Simulation summary

compound & case & theory & remark & core-level Al 2p3/2 binding-energy shift (relative to the substrate's own line) [eV] & initial-state part of the Al 2p3/2 shift (relative to the substrate's own line) [eV] & final-state (screening) part of the Al 2p3/2 shift (relative to the substrate's own line) [eV] \\
\hline
amorphous Al$_{2}$O$_{3}$ with a surface fluorine density of 7.2 nm⁻² & surface Al atom (bonded to F and 4 O, and to Cl of the adsorbate; 1.8 Å below the adsorbate-free surface's top heavy atom) beside intact adsorbed SiMe3Cl, surface coverage 0.90 nm⁻² & r²SCAN ΔSCF on r²SCAN+rVV10 geometries & its lab check passed, but had no case like this; one small patch, and a learned potential made the glass; the surface is metastable, as it has a lower form & 0.69 & 0.70 & -0.01 \\